{"compound": "Si(100)-(2×1):NH2,H (1 NH2 + 1 H per dimer, all NH2 on one side of the row)", "system": "reaction N-H* + SiH(NMe2)3 → N-SiH(NMe2)2* + HNMe2 (first ligand exchange), 1.18 nm² cell", "method": "RPBE//r²SCAN+rVV10", "remark": "not checked against measurements", "adsorption energy prior to reaction (negative values indicate binding) [eV]": 0.44, "net energy change from isolated reactants to isolated products [eV]": 0.09, "overall reaction energy at the most favourable site found (isolated reactants → isolated products) [eV]": 0.22, "ΔE (separated reactants → adsorbed products, before desorption) [eV]": 0.48, "energy of desorption of the volatile reaction product [eV]": -0.39}
{"compound": "SiO2(101) surface (α-cristobalite) bearing 4.9 OH/nm² as single silanols", "system": "reaction O-Si(nPr)(OMe)2* + H → O-Si(nPr)(OMe)* + MeOH (ligand's removal by a hydrogen atom; following O-H* + Si(nPr)(OMe)3 → O-Si(nPr)(OMe)2* + MeOH; the grafted Si is bonded to one O of the surface), 1.63 nm² cell", "method": "rev-vdW-DF2//r²SCAN+rVV10", "remark": "not checked against measurements", "adsorption energy prior to reaction, negative for binding [eV]": -0.05, "E(separated products) − E(separated reactants) [eV]": 0.61, "reaction energy ΔE, separated reactants → adsorbed products (before desorption) [eV]": 0.24, "desorption energy of the volatile product [eV]": 0.37}